{"compound": "Rh3In4", "space_group": "R-3m", "system": "(0001) surface, 21.7 Å film", "method": "PET-OMAD-S (machine-learned potential)", "surface energy [J/m²]": 1.07}
{"compound": "Mn3Fe4Co2Ni", "space_group": "Pmmm", "system": "(110) surface, 8.0 Å film", "method": "r2SCAN", "remark": "doubtful: it includes the strain energy of another functional's geometry", "surface energy [J/m²]": 1.96}
{"compound": "TaAl intermetallic", "space_group": "I41/amd, tetragonal", "system": "(100)-oriented surface, 9.8 Å thick film", "method": "HSE06", "remark": "doubtful: it includes the strain energy of another functional's geometry", "surface energy [J/m²]": 2.35}
{"compound": "Ni2AgCu5", "space_group": "Pmm2", "system": "(110) surface, 6.2 Å film", "method": "r2SCAN", "surface energy [J/m²]": 1.54}
{"compound": "scandium carbide (Sc2C)", "space_group": "P-3m1, trigonal", "system": "(11-20)-oriented surface, 9.9 Å thick film", "method": "PBEsol", "surface energy [J/m²]": 1.71}
{"compound": "Y4Au3Zn intermetallic", "space_group": "P4/mmm, tetragonal", "system": "(110)-oriented surface, 5.0 Å thick film", "method": "r2SCAN", "surface energy [J/m²]": 1.12}
{"compound": "scandium platinum copper germanide (Sc3Pt3CuGe2)", "space_group": "P-62m, hexagonal", "system": "(10-10)-oriented surface, 11.4 Å thick film", "method": "HSE06", "remark": "doubtful: it includes the strain energy of another functional's geometry", "surface energy [J/m²]": 1.86}
{"compound": "Cs2In2As2O", "space_group": "C2/m", "system": "(010) surface, 6.5 Å film", "method": "PBEsol", "surface energy [J/m²]": 0.47}
{"compound": "Fe2PtNi", "space_group": "I-4m2", "system": "(100) surface, 3.7 Å film", "method": "vdW-DF2", "remark": "doubtful: it includes the strain energy of another functional's geometry", "surface energy [J/m²]": 1.89}
{"compound": "B2 VRu", "system": "(110)-oriented surface, 12.6 Å thick film", "method": "HSE12s", "remark": "doubtful: it includes the strain energy of another functional's geometry", "surface energy [J/m²]": 2.44}
{"compound": "cadmium oxide (CdO)", "space_group": "I4/m, tetragonal", "system": "(101)-oriented surface, 10.4 Å thick film", "method": "MACE-MPA-0 (machine-learned potential)", "surface energy [J/m²]": 0.43, "lab value": "CdO (Fm-3m): mean surface energy = 0.5 J/m² (rough surface enthalpy from heat of dissolution of powder, heat of solution calorimetry)"}
{"compound": "lithium ytterbium copper phosphide (LiYbCu2P2)", "space_group": "P-3m1, trigonal", "system": "(10-10)-oriented surface, 10.2 Å thick film", "method": "SevenNet-0 (machine-learned potential)", "surface energy [J/m²]": 1.28}